DFT results

PET-OMat-S (machine-learned potential) predicts that Sn on the Al site (SnAl) (next to 12 Al) in NiAl$_{7}$ in Fm$\bar{3}$m (substitution level 1/28) has a substitution energy of 1.19 eV.
DFT (r2SCAN) predicts that Ge substituting for Ir in B2 IrAl in Pm-3m (1 in 16) has a lattice parameter along the a axis of 3.004 Å, a doped-site bond distance d$_{avg}$, averaged over the 8 nearest neighbours of 2.633 Å and a per-atom volume change ΔV/V$_{0}$ of 1.081 %.
DFT (LDA) gives a (100)-oriented surface of Ag$_{2}$SbS$_{3}$ in Imm2 (9.2-Å-thick slab) a calculated min. direct gap of 1.015 eV.
DFT (PBEsol) gives Cd$_{2}$Sn$_{2}$PSb$_{3}$ in C2 a lattice parameter along the a axis of 13.96 Å, a lattice parameter b of 6.388 Å and a c of 6.322 Å.